DFT results

Compound	Symmetry	System	Theory	Remark	Result
tin silicide SnSi2	No. 119	+2% biaxial (001) strain at constant perpendicular cell length	r²SCAN	-	strain energy per atom 9.931 meV atom⁻¹; average in-plane stress (σxx + σyy)/2 (tensile > 0) 3.098 GPa
NbCo2	Fd-3m	-	PBEsol+DMFT	-	maximum dynamically screened moment of a d shell in the paramagnetic state 0.240 μ_B; instantaneous d-shell moment (maximum over sites) 1.752 μ_B; effective mass enhancement 1.390
cobalt silicide Co4Si	No. 87	-	HSE	-	V/N 11.4 A^3/atom
Ta4Sr2CaBa5O18	No. 174	-	MACE-MPA-0 (machine-learned potential)	-	frequency of the highest optical mode at Γ in the computed cell 785.3 cm⁻¹
LaAuGa6	P4/mmm	-	r²SCAN+rVV10	-	density of electronic states g(E) within roughly 0.2 eV on either side of the Fermi level 0.252 states/eV per atom
magnesium zinc sulfide MgZnS2	No. 122	under uniaxial strain of +3% in the [110] direction	GGA-PBEsol	-	softest optical mode frequency at q = 0 (negative if unstable) 99.20 cm⁻¹
zinc zirconium titanium nitride Zn3Zr2TiN6	No. 12	-	r²SCAN	-	ΔHf -0.99 eV atom⁻¹
lithium strontium copper fluoride LiSrCuF6	No. 149	-	GGA-PBEsol	-	softest optical mode frequency at q = 0 (negative if unstable) 84.95 cm⁻¹
InGa2Al3As4BiSb	No. 8	-	rSCAN	doubtful: it includes the strain energy of another functional's geometry	ΔHf -0.35 eV atom⁻¹
H2HgNCl	No. 51	under uniaxial strain of -1% in the [010] direction	MACE-MPA-0+D3(BJ) (machine-learned potential)	-	strain energy per atom 0.121 meV atom⁻¹; stress along the uniaxial loading direction (positive for tension) -0.246 GPa
Ta2WTi2 intermetallic	No. 107	-	PET-OMat-S (machine-learned potential)	-	ΔHf 0.06 eV atom⁻¹
BaSrMg4	Imm2	-	r²SCAN+D3(BJ)+SOC	-	density of electronic states g(E) within roughly 0.2 eV on either side of the Fermi level 0.785 states/eV per atom
AgTi4SiN2	No. 187	-	HSE	-	V/N 12.8 A^3/atom
Ca3AsBrCl2	No. 123	-	GAM	-	directional harmonic mean hole mass ⟨1/mh*⟩⁻¹ 0.431 m_0; shear modulus (VRH average) 23.09 GPa; Hill-averaged Young's modulus 56.68 GPa; elastic modulus C11 73.04 GPa; elastic modulus C12 13.10 GPa
CsAlSe3	Cc	-0.8% biaxial strain in the (001) plane	B3LYP	-	softest optical mode frequency at q = 0 (negative if unstable) 20.92 cm⁻¹
mercuric molybdate	No. 15	-1.2% (100) biaxial strain	GGA-PBEsol	-	softest optical mode frequency at q = 0 (negative if unstable) 62.30 cm⁻¹; ε∞ (isotropic average) 5.607; static refractive index n(0) averaged over directions 2.368
HfZrSe3Te	P3m1	-	rVV10	-	V/N 27.2 A^3/atom
MgTaRu2	Fm-3m	-	rSCAN	-	density of electronic states g(E) within roughly 0.2 eV on either side of the Fermi level 0.714 states/eV per atom; mean Fermi speed 4.252 10⁵ m/s
cesium indium bromide CsInBr2	No. 166	-	GGA-PBEsol	without LO-TO splitting	highest-frequency Γ mode without LO–TO splitting 89 cm⁻¹
ZrZnIn2 intermetallic	No. 123	under 1.5 GPa pressure	r²SCAN	without LO-TO splitting	highest-frequency Γ mode without LO–TO splitting 214 cm⁻¹
spinel MgV2O4	Fd-3m	-0.8% uniaxial strain along [001]	SevenNet-0 (machine-learned potential)	not the ground state	softest optical mode frequency at q = 0 (negative if unstable) -48.29 cm⁻¹
indium aluminum arsenide In2Al3As5	No. 166	-	MACE-MPA-0 (machine-learned potential)	-	shear modulus (VRH average) 31.17 GPa; Hill-averaged Young's modulus 81.87 GPa; elastic modulus C11 113.8 GPa; elastic modulus C12 48.57 GPa; elastic modulus C13 56.55 GPa; elastic modulus C33 107.4 GPa
K2Ag2ThS4	C2/m	-	SevenNet-l3i5 (machine-learned potential)	-	B0 31 GPa
hafnium zirconium tantalum nitride HfZr2TaN4	No. 10	-	PET-OMat-S (machine-learned potential)	without LO-TO splitting	highest-frequency Γ mode without LO–TO splitting 527 cm⁻¹